DFT results

crystal	case	method	remark	result
α-cristobalite SiO2(101) with 4.9 single silanols per nm²	band of the O-H stretch of weakly hydrogen-bonded OH bonded to Si (the 2nd highest in wavenumber of 3 such; one mode per cell) at the reacting site after the step O-H* + HfI4 → O-HfI3* + HI, 1.6 nm² cell	rev-vdW-DF2	not checked against measurements; the product may have lower forms	infrared intensity (per cell, field normal to the surface) 130 km/mol
a-InGaZnO₄ (6.9 OH/nm²)	band of the W-F stretch of F bonded to W (the higher in wavenumber of 2 such; one mode per cell) at the reacting site after the step O-H* + O-WF5* → (O)2WF4* + HF (earlier: WF6 binds at O-H and loses F as HF), in-plane cell area of 1.2 nm²	PBEsol	not checked against measurements; one small patch, and a learned potential made the glass; the product may have lower forms	infrared intensity (per cell, field normal to the surface) 110 km/mol
bare Mo(110)	band of the bend of SiH bonded to three Mo (the higher in wavenumber of 2 such; one mode per cell) at the reacting site after the step SiH3(NiPr2) → SiH3* + NiPr2*, 1.1 nm² cell	PBEsol	not checked against measurements; the product may have lower forms	infrared intensity (per cell, field normal to the surface) 0.0 km/mol
hydroxylated α-Al2O3(0001), with 15.3 bridging OH per nm²	band of the Al-O stretch of OH bonded to two Al (4 modes per cell) at the reacting site after the step O-H* + MoOCl4 → O-MoOCl3* + HCl, 1.4 nm² cell	PBEsol	not checked against measurements; the product may have lower forms; less sure, as it couples to atoms that were held	infrared intensity (per cell, field normal to the surface) 8.7 km/mol
pristine Ge(100) in the p(2×2) asymmetric-dimer structure	band of the antisymmetric C-H stretch of CH3 bonded to N (the lower in wavenumber of 2 such; one mode per cell) at the reacting site after the step Hf(NEtMe)4 → Hf(NEtMe)3* + NEtMe*, in-plane cell area of 1.3 nm²	PBEsol	not checked against measurements; another conformer than in r2SCAN+rVV10; the product may have lower forms	infrared intensity (per cell, field normal to the surface) 0.4 km/mol
AlN(101̄0) passivated with one NH₂ group on every outermost Al and one H atom on every outermost N	band of the N-H stretch of NH bonded to Al and Hf (one mode per cell) at the reacting site after the step N-H* + N-Hf(NH2)3* → (N)2Hf(NH2)2* + NH3 (earlier: HfCl4 binds at N-H and loses Cl as HCl, then NH3 replaces the grafted group's Cl with NH2, releasing HCl (three times)), in-plane cell area of 0.9 nm²	PBEsol	not checked against measurements; the product may have lower forms; rough, from few k-points	infrared intensity (per cell, summed over both in-plane directions) 0.0 km/mol
hydroxyl-terminated monoclinic HfO₂(1̄11) with 2.3 terminal and 2.3 bridged OH per nm²	band of the C-C stretch of CH3 bonded to C (mixed with the rock of CH3 bonded to C; bend of CH bonded to two C and Ru; the lower in wavenumber of 2 such; one mode per cell) at the reacting site after the step O-H* + Ru(EtCp)(dmpd) → O-Ru(EtCp)* + Hdmpd (dmpd = 2,4-dimethylpentadienyl), in-plane cell area of 1.3 nm²	r2SCAN+rVV10	not checked against measurements; the product may have lower forms	infrared intensity (per cell, field normal to the surface) 0.0 km/mol
Si(001)-(2×1) slab with the remaining surface sites passivated by hydrogen	band of the symmetric Ge-H stretch of GeH3 bonded to Ge (one mode per cell) at the reacting site after the step Ge2H6(g) → GeH3* + GeH3* (at the two atoms of one dimer (bare Si and bare Ge)), in-plane cell area of 2.4 nm²	r2SCAN+rVV10	not checked against measurements; the product may have lower forms	infrared intensity (per cell, field normal to the surface) 41 km/mol